Calculated properties

Formula; Space group; Method; Result
Mn2Co4SiGe; P4/mmm; PBEsol+DMFT; "largest long-lived d-shell local moment in the paramagnetic state 3.370 μB; maximum instantaneous local moment of a d shell 3.553 μB"
NaBaCoH6; F-43m; DFT-PBEsol; bulk modulus B 37 GPa